Simulation summary

reaction 7 Al(CH3CH(CH2)CH3)3(g) + 2 Ni(acac)2(g) → Ni2Al3(s) + 4 Al(CH3CH(CH2)CH3)2(acac)(g) + 13 CH3C(CH2)CH3(g) + 13/2 H2(g), acac: acetylacetonate; rev-vdW-DF2 (remark: this method missed its lab check, putting depositions too far uphill); electronic reaction energy ΔE_r: -3.06 eV; Δ_rG at 200 °C, p_i = 1 bar for every gas: -14.75 eV; Δ_rG at 300 °C, p_i = 1 bar for every gas: -16.81 eV; Δ_rG at 400 °C, p_i = 1 bar for every gas: -18.87 eV
reaction Zr(CH3O)(MeCp)2(CH3)(g) + 3 Al(C2H5)3(g) → ZrAl3(s) + 2 cyclo[C(CH2)CHCHCHCH](g) + 9 C2H4(g) + CO(g) + 13/2 H2(g) + CH4(g); optB88-vdW//rev-vdW-DF2 (remark: this method missed its lab check, putting depositions too far uphill); electronic reaction energy ΔE_r: 13.51 eV; Δ_rG at 200 °C, p_i = 1 bar for every gas: 2.00 eV; Δ_rG at 300 °C, p_i = 1 bar for every gas: 0.00 eV; Δ_rG at 400 °C, p_i = 1 bar for every gas: -1.99 eV
reaction Pt(CH3)3Cp(g) + 23 H2O2(g) → Pt(s) + 8 CO2(g) + 30 H2O(g); optB88-vdW//rev-vdW-DF2 (remark: this method missed its lab check, putting depositions too far uphill); electronic reaction energy ΔE_r: -72.42 eV; Δ_rG at 200 °C, p_i = 1 bar for every gas: -81.62 eV; Δ_rG at 300 °C, p_i = 1 bar for every gas: -83.45 eV; Δ_rG at 400 °C, p_i = 1 bar for every gas: -85.23 eV
net process consuming one WF₆(g) and 3/4 Si₂H₆(g) and releasing 3/2 SiF₄(g) and 9/4 H₂(g) per atom of solid W deposited; RPBE//rev-vdW-DF2 (remark: this method missed its lab check, putting depositions too far uphill); electronic reaction energy ΔE_r: -4.55 eV; Δ_rG at 200 °C, p_i = 1 bar for every gas: -5.60 eV; Δ_rG at 300 °C, p_i = 1 bar for every gas: -5.80 eV; Δ_rG at 400 °C, p_i = 1 bar for every gas: -6.00 eV
reaction Sc(N(CH3)2)3(g) + SiH3CH3(g) → ScSi(s) + 3 CH3NCH2(g) + 5/2 H2(g) + CH4(g); optB88-vdW//rev-vdW-DF2 (remark: this method missed its lab check, putting depositions too far uphill); electronic reaction energy ΔE_r: 2.54 eV; Δ_rG at 200 °C, p_i = 1 bar for every gas: -0.67 eV; Δ_rG at 300 °C, p_i = 1 bar for every gas: -1.24 eV; Δ_rG at 400 °C, p_i = 1 bar for every gas: -1.81 eV
reaction 2 Al(C2H5)3(g) + 1/3 Ru3(CO)12(g) → RuAl2(s) + 6 C2H4(g) + 4 CO(g) + 3 H2(g); rev-vdW-DF2 (remark: this method missed its lab check, putting depositions too far uphill); electronic reaction energy ΔE_r: 6.46 eV; Δ_rG at 200 °C, p_i = 1 bar for every gas: -1.35 eV; Δ_rG at 300 °C, p_i = 1 bar for every gas: -2.75 eV; Δ_rG at 400 °C, p_i = 1 bar for every gas: -4.14 eV
reaction MoBr₄(g) + 6 Si₂Cl₆(g) → MoSi₂(s) + 4 SiBrCl₃(g) + 6 SiCl₄(g); RPBE//rev-vdW-DF2 (remark: this method missed its lab check, putting depositions too far uphill); electronic reaction energy ΔE_r: -3.64 eV; Δ_rG at 200 °C, p_i = 1 bar for every gas: -5.23 eV; Δ_rG at 300 °C, p_i = 1 bar for every gas: -5.51 eV; Δ_rG at 400 °C, p_i = 1 bar for every gas: -5.79 eV
reaction Ru(hfac)2(CO)2(g) + 4 N2H4(g) → Ru(s) + 6 HCN(g) + 6 CO(g) + N2(g) + 12 HF(g), hfac: hexafluoroacetylacetonate; r2SCAN+rVV10//rev-vdW-DF2 (remark: this method missed its lab check, putting depositions too far uphill); electronic reaction energy ΔE_r: 8.70 eV; Δ_rG at 200 °C, p_i = 1 bar for every gas: -7.95 eV; Δ_rG at 300 °C, p_i = 1 bar for every gas: -11.06 eV; Δ_rG at 400 °C, p_i = 1 bar for every gas: -14.16 eV
reaction Mo(PhMe)2(g) + 6 H2(g) → Mo(s) + 7 C2H4(g); RPBE//rev-vdW-DF2 (remark: this method missed its lab check, putting depositions too far uphill); electronic reaction energy ΔE_r: -0.23 eV; Δ_rG at 200 °C, p_i = 1 bar for every gas: -0.75 eV; Δ_rG at 300 °C, p_i = 1 bar for every gas: -1.01 eV; Δ_rG at 400 °C, p_i = 1 bar for every gas: -1.25 eV
reaction Ti(N(CH3)2)3Cp(g) + 1/3 Si3H8(g) → TiSi(s) + 3 CH3NCH2(g) + 5/2 C2H4(g) + 1/3 H2(g); rev-vdW-DF2 (remark: this method missed its lab check, putting depositions too far uphill); electronic reaction energy ΔE_r: 4.03 eV; Δ_rG at 200 °C, p_i = 1 bar for every gas: 0.45 eV; Δ_rG at 300 °C, p_i = 1 bar for every gas: -0.24 eV; Δ_rG at 400 °C, p_i = 1 bar for every gas: -0.92 eV
the reaction Ni(acac)2(g) + 8 H2O2(g) → Ni(s) + 10 CO2(g) + 15 H2(g), acac: acetylacetonate; RPBE//rev-vdW-DF2 (remark: this method missed its lab check, putting depositions too far uphill); electronic reaction energy ΔE_r: -20.60 eV; Δ_rG at 200 °C, p_i = 1 bar for every gas: -32.68 eV; Δ_rG at 300 °C, p_i = 1 bar for every gas: -34.58 eV; Δ_rG at 400 °C, p_i = 1 bar for every gas: -36.50 eV
reaction Ni(CH2CHCH2)Cp(g) + 2 Al(CH3)3(g) → NiAl(s) + 1/8 Al(CH3)2Cp(g) + 7/8 Al(CH2CHCH2)(CH3)2(g) + CpH(g) + 15/8 C2H4(g) + 7/4 H2(g); rev-vdW-DF2 (remark: this method missed its lab check, putting depositions too far uphill); electronic reaction energy ΔE_r: 0.18 eV; Δ_rG at 200 °C, p_i = 1 bar for every gas: -1.35 eV; Δ_rG at 300 °C, p_i = 1 bar for every gas: -1.62 eV; Δ_rG at 400 °C, p_i = 1 bar for every gas: -1.88 eV